{"formula": "monoclinic Cu1 Ni2(110) surface", "sg": "C2/c, no. 15", "case": "film thickness 10.7 Å", "xc": "hybrid DFT (HSE06)", "calculated electronic band gap [eV]": 0.00}
{"formula": "In1 Sc2 Zr1", "case": "(100) surface slab, ~13 Å thick ({110} of the parent tetragonal lattice), outermost Sc replaced by Ti", "xc": "DFT (PBEsol)", "calculated electronic band gap [eV]": 0.00}
{"formula": "monoclinic Bi1 Cu1 Se3 Sr1", "sg": "P21/m, no. 11", "xc": "DFT (r2SCAN)", "calculated electronic band gap [eV]": 0.89}
{"formula": "monoclinic Au2 Ba2 Sc2 Se5 Te1", "sg": "Pm, no. 6", "xc": "N12-SX", "calculated electronic band gap [eV]": 1.06}
{"formula": "monoclinic Hf3 Se6 Te2 V1", "sg": "Pm, no. 6", "xc": "HSE06+D3(BJ)", "calculated electronic band gap [eV]": 0.00}
{"formula": "tetragonal La1 Pt2 Zn2", "sg": "I4/mmm, no. 139", "xc": "HISS", "calculated electronic band gap [eV]": 0.00}
{"formula": "FeCr2S4", "sg": "C2/m", "case": "(001) surface, 5.1 Å film", "xc": "HSEsol", "calculated electronic band gap [eV]": 0.00}
{"formula": "monoclinic Cr2 Ga2 S3 Se3", "sg": "Cm, no. 8", "xc": "DFT (PBEsol)", "calculated electronic band gap [eV]": 0.65}